Computed values

With GGA-PBEsol, we obtain for EuAuAs(11-20) in P6_3/mmc, No. 194 (slab thickness = 4.4 Å) a mean distance to the nearest neighbour of 2.702 Å, a distance between the film's outermost nuclei of 2.307 Å and a shortest distance between two atoms of 2.556 Å.
Calculations on TbIr2Ge2(100) in P4/nmm, No. 129 (slab thickness = 6.3 Å) with GGA-PBEsol yield a mean distance to the nearest neighbour of 2.536 Å, a distance between the film's outermost nuclei of 4.508 Å and a shortest distance between two atoms of 2.396 Å.
With HSE, we obtain for ZnSe(010) in Pmmn, No. 59 (slab thickness = 6.1 Å) a mean distance to the nearest neighbour of 2.429 Å, a distance between the film's outermost nuclei of 4.137 Å and a shortest distance between two atoms of 2.405 Å.
Calculations on a 2D slab of Y2CI2 in R-3m, No. 166 (1-layer slab) with HSE06+D3 yield a mean distance to the nearest neighbour of 2.781 Å, a height between the outermost atoms of 6.913 Å and a lattice constant a of 3.843 Å.
Calculations on the (100) surface of CuGaAl in P4/nmm (4.1 Å film) with r²SCAN yield a mean distance to the nearest neighbour of 2.465 Å, a distance between the film's outermost nuclei of 2.113 Å and a shortest distance between two atoms of 2.453 Å.
With HSE, we obtain for Na2LiPSe4(100) in I-4, No. 82 (slab thickness = 3.6 Å) a mean distance to the nearest neighbour of 2.436 Å, a distance between the film's outermost nuclei of 2.821 Å and a shortest distance between two atoms of 2.198 Å.
Calculations on CoPt4Zn(110) in P4/mmm, No. 123 (slab thickness = 7.7 Å) with GGA-PBEsol yield a mean distance to the nearest neighbour of 2.567 Å, a distance between the film's outermost nuclei of 6.192 Å and a shortest distance between two atoms of 2.494 Å.
Calculations on a (11-20) film of RbMgCrBr6 (about 10 Å thick, with Cl for the outermost Br) with GGA-PBEsol yield a mean distance to the nearest neighbour of 2.514 Å, a height between the outermost atoms of 9.720 Å and a distance from a replaced site to the nearest atom of the rest of the film of 2.295 Å.
Calculations on a (100) surface slab of ScNi2B2C (thickness ≈ 8 Å, indices referred to the ordered cell, Cu substituted for the outermost Ni) with GGA-PBEsol yield a mean distance to the nearest neighbour of 1.791 Å, a height between the outermost atoms of 6.874 Å and a distance from a replaced site to the nearest atom of the rest of the film of 2.055 Å.
Calculations on the (101) surface of scheelite-type ScVO4 in I41/a (13.2 Å film) with HSE yield a mean distance to the nearest neighbour of 1.767 Å, a distance between the film's outermost nuclei of 12.58 Å and a shortest distance between two atoms of 1.648 Å.
With GGA-PBEsol, we obtain for a (110) surface slab of RhCo (parent-cubic {100} orientation, thickness of about 9 Å, with replacement of the outermost cobalt by aluminum) a mean distance to the nearest neighbour of 2.548 Å, a height between the outermost atoms of 7.525 Å and a distance from a replaced site to the nearest atom of the rest of the film of 2.555 Å.
With HSE, we obtain for the (11-20) surface of RbLi2BiCl6 in R-3 (9.9 Å film) a mean distance to the nearest neighbour of 2.529 Å, a distance between the film's outermost nuclei of 8.740 Å and a shortest distance between two atoms of 2.249 Å.
With r²SCAN, we obtain for La3IrNi2Sn3(10-10) in P-62m, No. 189 (slab thickness = 19.2 Å) a mean distance to the nearest neighbour of 2.829 Å, a distance between the film's outermost nuclei of 17.96 Å and a shortest distance between two atoms of 2.628 Å.
With GGA-PBEsol, we obtain for the (100) surface of PtGeS in Pca21 (8.8 Å film) a mean distance to the nearest neighbour of 2.319 Å, a distance between the film's outermost nuclei of 7.241 Å and a shortest distance between two atoms of 2.287 Å.
Calculations on ScSeS(110) in P-1, No. 2 (slab thickness = 11.5 Å) with HSE yield a mean distance to the nearest neighbour of 2.450 Å, a distance between the film's outermost nuclei of 11.49 Å and a shortest distance between two atoms of 2.370 Å.
Calculations on TiCu2(010) in Cmcm, No. 63 (slab thickness = 9.0 Å) with GGA-PBEsol yield a mean distance to the nearest neighbour of 2.519 Å, a distance between the film's outermost nuclei of 6.998 Å and a shortest distance between two atoms of 2.483 Å.
Calculations on CdSn2Te3(100) in I4/mmm, No. 139 (slab thickness = 6.6 Å) with r²SCAN yield a mean distance to the nearest neighbour of 3.007 Å, a distance between the film's outermost nuclei of 4.431 Å and a shortest distance between two atoms of 2.929 Å.
With HSE, we obtain for the (110) surface of LiAlTe2 in I-42d (15.7 Å film) a mean distance to the nearest neighbour of 2.623 Å, a distance between the film's outermost nuclei of 14.28 Å and a shortest distance between two atoms of 2.466 Å.
With GGA-PBEsol, we obtain for a (001) film of BaMg2Au (about 13 Å thick (on the ordered crystal's own axes), with In for the outermost Mg) a mean distance to the nearest neighbour of 2.917 Å, a height between the outermost atoms of 11.15 Å and a distance from a replaced site to the nearest atom of the rest of the film of 2.828 Å.
Calculations on a (100) surface slab of Pt4NiCu5 (thickness ≈ 13 Å, indices referred to the ordered cell, Ag substituted for the outermost Cu) with GGA-PBEsol yield a mean distance to the nearest neighbour of 2.558 Å, a height between the outermost atoms of 12.21 Å and a distance from a replaced site to the nearest atom of the rest of the film of 2.615 Å.
With r²SCAN, we obtain for Ag2Cu5(100) in I4/mmm, No. 139 (slab thickness = 6.9 Å) a mean distance to the nearest neighbour of 2.492 Å, a distance between the film's outermost nuclei of 5.683 Å and a shortest distance between two atoms of 2.372 Å.
With r²SCAN, we obtain for WPt5(100) in Cmmm, No. 65 (slab thickness = 7.8 Å) a mean distance to the nearest neighbour of 2.628 Å, a distance between the film's outermost nuclei of 6.084 Å and a shortest distance between two atoms of 2.584 Å.
Calculations on the (010) surface of Ni2AuAgSn4 in C2/m (10.2 Å film) with r²SCAN yield a mean distance to the nearest neighbour of 2.592 Å, a distance between the film's outermost nuclei of 8.273 Å and a shortest distance between two atoms of 2.521 Å.
With r²SCAN, we obtain for YHfPt4Ga2(11-20) in P-6m2, No. 187 (slab thickness = 6.4 Å) a mean distance to the nearest neighbour of 2.619 Å, a distance between the film's outermost nuclei of 4.403 Å and a shortest distance between two atoms of 2.534 Å.
Calculations on the (010) surface of Zr5NbC6 in C2/m (14.7 Å film) with r²SCAN yield a mean distance to the nearest neighbour of 2.249 Å, a distance between the film's outermost nuclei of 12.95 Å and a shortest distance between two atoms of 2.117 Å.
With GGA-PBEsol, we obtain for a (001) film of Au5Zn2Ga2 (about 10 Å thick (on the ordered crystal's own axes), with Cu for the outermost Au) a mean distance to the nearest neighbour of 2.503 Å, a height between the outermost atoms of 8.372 Å and a distance from a replaced site to the nearest atom of the rest of the film of 2.417 Å.
With GGA-PBEsol, we obtain for a (100) film of ZrAgAl (about 11 Å thick, with Zn for the outermost Ag) a mean distance to the nearest neighbour of 2.737 Å, a height between the outermost atoms of 8.977 Å and a distance from a replaced site to the nearest atom of the rest of the film of 2.663 Å.
With r²SCAN, we obtain for Ta4CoSi(101) in P4/mcc, No. 124 (slab thickness = 7.7 Å) a mean distance to the nearest neighbour of 2.505 Å, a distance between the film's outermost nuclei of 6.216 Å and a shortest distance between two atoms of 2.360 Å.
With HSE, we obtain for the (010) surface of CdZn2Te3 in Imm2 (13.2 Å film) a mean distance to the nearest neighbour of 2.656 Å, a distance between the film's outermost nuclei of 11.67 Å and a shortest distance between two atoms of 2.604 Å.
With GGA-PBEsol, we obtain for Zr3Mn2Zn(110) in P4/mmm, No. 123 (slab thickness = 6.8 Å) a mean distance to the nearest neighbour of 2.680 Å, a distance between the film's outermost nuclei of 4.595 Å and a shortest distance between two atoms of 2.585 Å.
Calculations on Pd4Au5(010) in Immm, No. 71 (slab thickness = 8.5 Å) with r²SCAN yield a mean distance to the nearest neighbour of 2.764 Å, a distance between the film's outermost nuclei of 7.134 Å and a shortest distance between two atoms of 2.744 Å.
With r²SCAN, we obtain for Nb8Au(110) in I4/mmm, No. 139 (slab thickness = 6.8 Å) a mean distance to the nearest neighbour of 2.786 Å, a distance between the film's outermost nuclei of 4.621 Å and a shortest distance between two atoms of 2.765 Å.